crystal, system, functional, remark, result
unimolecular decomposition MoF5(NCO)⁻ → F + MoF4(NCO)⁻ in vacuum, -, ωB97M-V//ωB97X-D3(BJ), not checked against measurements; far from the other functionals; a structure keeps a stray imaginary mode, dissociation energy at 0 K 4.13 eV
amorphous In-Ga-Zn-O (In:Ga:Zn = 1:2:1), "O atom (bonded to 1 In, 1 Ga and 1 Zn; 3.94 Å from the defect) at an O vacancy holding two H (charge +2; as one H on metal and a hydroxyl; the missing O was bonded to 2 In, 1 Ga and 1 Zn; nearest metals Zn at 2.0 Å, Ga at 2.1 Å, In at 2.5 Å, In at 2.9 Å and Ga at 3.2 Å)", HSE06 on r2SCAN geometries, such values missed their lab check; a learned potential made the glass, electric quadrupole coupling constant C_Q of the O-17 nucleus 4.85 MHz
clean GaAs(110), "N atom (in C6H18HfN3; bonded to 2 C and Hf, and to Ga of the surface) of the adsorbed product of the step Hf(NMe2)4 → Hf(NMe2)3* + NMe2*, coverage 0.74 per nm²", r2SCAN ΔSCF on r2SCAN+rVV10 geometries, not checked against measurements; the product may have lower forms, "ΔE_B(N 1s) vs. N bonded to 2 C and 1 Hf in Hf(NMe2)4(g) 0.92 eV; N 1s core-level shift in the initial-state approximation, referenced to N bonded to 2 C and Hf in gas-phase Hf[N(CH3)2]4 2.66 eV; N 1s BE shift, final-state part (ref. N bonded to 2 C and Hf in TDMAH gas) -1.74 eV"
adsorbed ruthenium cluster of 6 atoms on clean MgO(100), unreacted with the surface, DFT (PBEsol), the same calculation in r2SCAN+rVV10 missed its lab check; the flat form isn't level, energy of the heaped or upright form less the flat-lying form -2.34 eV
bare W(110), "inhibitor layer of bis(dimethylamino)dimethylsilane (bound by SiMe2(NMe2)2 → SiC4H12N* + C2H6N*), 1.48 nm² cell", optB88-vdW//r2SCAN+rVV10, r2SCAN+rVV10 missed its lab check on layers' densities and losses, differential reaction energy per molecule between coverages of 0 and 0.7 nm⁻² -2.93 eV; differential reaction energy per molecule between coverages of 0.7 and 1.3 nm⁻² -2.58 eV; differential reaction energy per molecule between coverages of 1.3 and 2 nm⁻² 1.82 eV
Σ29 (520)[001] symmetric tilt grain boundary in bcc Ta, -, PBEsol + Landauer transport, the same calculation in r2SCAN missed its lab check, area-specific resistance 0.702 fΩ m²; mean electron reflectance 55.8 %; Landauer conductance per unit area 0.7951 ×10¹⁵ S/m²
ion-pair production in the gas phase (e + BH2 → BH⁺ + H⁻ + e), -, B2GP-PLYP-D3(BJ)//ωB97X-D3(BJ), not checked against measurements, thermodynamic threshold energy at 0 K 12.61 eV
otherwise Cl-covered Ge(001)-2×1, "reaction SiCl2(g) → SiCl2* (addition to dangling bonds; the Si atom bridges the two sites) at the two atoms of one dimer (bare Ge and bare Ge), 2.56 nm² cell", RPBE//r2SCAN+rVV10, not checked against measurements, "overall reaction energy, from the separated reactants to the product -0.82 eV"